With r2SCAN meta-GGA, we obtain for intermetallic MoSn2 (I4/mmm, no. 139) a transport spin polarisation Pt (negative for minority spin) of 0.00 %, a lowest Drude plasma frequency in any crystal direction of 1.14 eV, a max. eigenvalue of the ωp tensor of 1.44 eV, a ρ0λ of 117.3 10⁻¹⁶ Ω m², a ρλ along the best axis of 103.9 10⁻¹⁶ Ω m² and a ρλ along the worst axis of 125.4 10⁻¹⁶ Ω m².
Calculations on Sr3GeBr2 (C2/m, no. 12) with HSE06 hybrid DFT yield a mean atomic volume of 35.1 Å3/atom.
Calculations on LaCdTl (P63/mmc) with r2SCAN meta-GGA yield a density of 8.91 g/cm³, a ΔE vs. competing phases of 57 meV/atom, a cohesive energy of 2.83 eV per atom and a Fermi-level density of states of 0.49 per eV per atom.
Calculations on intermetallic BaAg2(11-22) surface (Imma, no. 74) with r2SCAN meta-GGA yield a work function φ of 2.65 eV.
With Boltzmann equation in r2SCAN+rVV10, we obtain for spinel MgSc2Se4 a Wigner coherence term as a fraction of the total lattice thermal conductivity at 300 K (r2SCAN, Boltzmann transport) of 4.00 %, a κL,max/κL,min at 300 K (r2SCAN, BTE) of 1.00, a lowest directional κL at 300 K (r2SCAN, phonon BTE) of 7.11 W m⁻¹ K⁻¹, a mean relative spectral width of the phonon modes at 300 K from Boltzmann transport theory at the r²SCAN level of 1.20 % and a direction-averaged lattice thermal conductivity κL at 300 K from dispersion-corrected r2SCAN of 7.1 W m⁻¹ K⁻¹.
Calculations on the calcium thorium oxide Ca6ThO8 (Fm-3m, no. 225) with r2SCAN meta-GGA yield a theoretical electronic band gap of 4.00 eV.
With r2SCAN meta-GGA, we obtain for Tl2CdGeS4(100) surface (I-42m, no. 121) a γ_surf of 0.21 J m⁻².
With r2SCAN meta-GGA, we obtain for CoB (Pnma) an absorption length at 30.4 nm (TDDFT) of 20.3 nm, an absorption length at 58.4 nm (TDDFT) of 5.3 nm, a TDDFT reflectance at 30.4 nm of 1.59 % and a TDDFT reflectance at 58.4 nm of 35.8 %.